First-principles data

Q: What does HSE06 give for Tl2HgSe4 (space group I-42d)?
A: The calculated band gap Eg is 1.36 eV.

Q: What does r²SCAN+rVV10 give for KNa3TeO5 (space group C2/m)?
A: The atomic volume is 14.7 Å^3/atom.

Q: What does PBE give for La5Sb3Br (space group P63/mcm)?
A: The ΔEf is -1.24 eV atom⁻¹.

Q: What does PBE give for InAs (space group Pm-3m)?
A: The magnetic moment per atom is 0.00 μ_B/atom.

Task: estimate the r²SCAN+U+rVV10 result for cesium chromium tribromide (space group C2/c).
Answer: ΔEf -1.46 eV atom⁻¹

Task: estimate the PBE result for TaO(AsO4) (space group P4/n).
Answer: ΔEf -2.00 eV atom⁻¹

Q: What does r2SCAN give for Fe6CoGa (space group P4/mmm)?
A: The magnetic moment per atom is 2.24 μ_B/atom.

Q: What does r2SCAN give for K4PdSn4 (space group F-43m)?
A: The atomic volume is 32.4 Å^3/atom.

Q: What does PBEsol+DMFT at 600 K with a fixed double counting, paramagnetic give for MgCoNi6H2 (space group Fm-3m) (double counting: fixed, kelvin: 600)?
A: The charge gap of the paramagnetic DMFT solution is 0.0 eV, the mass renormalisation factor within DMFT is 2.6, the Sommerfeld coefficient γ per formula unit from DMFT is 88.8 mJ/(mol K²), the largest dynamically screened local magnetic moment along a single axis in the paramagnetic phase (DMFT) is 1.4 Bohr magnetons and the largest equal-time local moment along one axis in DMFT is 1.82 Bohr magnetons.

Q: What does r²SCAN+rVV10 give for Cs2RhO3 (space group Immm)?
A: The maximum magnetic moment on an individual atom is 0.74 Bohr magnetons, the spontaneous magnetization is 0.00 T, the spin polarization ratio at the Fermi energy (absolute value) is 0.0 % and the energetic preference for ferromagnetism over the lowest-lying alternative ordering is -4.4 meV per magnetic atom.

Q: What does r²SCAN+U give for AgVF7 (space group P21)?
A: The magnetic moment per atom is 0.00 μ_B/atom.

Task: estimate the r2SCAN result for Ba2Zn (space group I4/mmm).
Answer: ΔEf -0.15 eV atom⁻¹